* ScAlSi2O7 (C2), +1.5% biaxial strain in the (100) plane: PBE unit-cell edge length a 6.274 angstrom, unit-cell parameter b 8.350 angstrom, c-axis length 4.704 angstrom, mass density 3.315 g/cc, average nearest-neighbor distance ⟨d_NN⟩ 1.713 angstrom, minimum first-shell coordination distance d_min of Al 1.931 angstrom
* CoNi2SO6 (R3): PBE mass density 5.198 g/cc, average nearest-neighbor distance ⟨d_NN⟩ 1.816 angstrom, unit-cell edge length a 4.943 angstrom, average S-site bond length (6 nearest neighbors) 1.762 angstrom
* RbSbF6 (R-3, rhombohedral), on the lattice of CsSbF6: PBEsol softest optical mode frequency at q = 0 (negative if unstable) 32.84 cm^-1
* Co3Cu (I4/mmm): AM05 electronic density of states near the Fermi level (within about 0.2 eV) 1.333 states/eV per atom, ⟨v_F⟩ 2.347 10⁵ m/s, spin polarization P close to the Fermi level -76.14 %, largest atomic spin magnetic moment 1.655 Bohr magnetons
* GaSBr, 2D sheet, -0.5% biaxial strain in its plane: PET-MAD-S 1.6 (machine-learned potential) energy difference ΔE with respect to the unstrained lattice 0.431 meV per atom, average in-plane stress (tensile positive) -0.476 N/m
* WMoSe2Te2 (P-6m2), +2.25% uniaxial strain along [1-100], other dimensions held: PBE+rVV10L (remark: doubtful) hole effective mass (harmonic mean over directions) 1.030 mₑ
* Hg2Hf (Fd-3m, cubic): PBEsol calculated band-gap energy 0.00 eV
* ordered PbZr0.5Ti0.5O3 (P4/mmm, tetragonal): PBE0 calculated band-gap energy 4.02 eV
* fcc Ni: PBE+rVV10L B_0 206 GPa; vs expt.: bulk modulus 190 GPa (polycrystal, 300 K)
* Cr4MgSe8 (R3m, rhombohedral): PBE atomic volume 21.4 Å³ per atom
* ordered K0.5Li0.5TaO3 (Pmm2, orthorhombic): HSE06@PBE calculated band-gap energy 4.01 eV
* Al3GaBi4 (P-43m), -1% biaxial strain in the (001) plane: HSEsol calculated band-gap energy 0.00 eV